DFT results

Task: estimate the HSE06 ΔSCF on r2SCAN geometries result for the germanium-vacancy pair (Ge(Si)–Va(Si)) in beta-Si3N4 (space group P6_3/m) (charge -2, on the N site with 3 Si at 1.73 Å, atom: N with 1 N at 1.49 Å, 1 Si at 1.76 Å and 1 Ge at 1.80 Å, part of the defect) (remark: such values missed their lab check).
Answer: N 1s XPS chemical shift vs. the mean of all nitrogen sites in the defect-free crystal 0.21 eV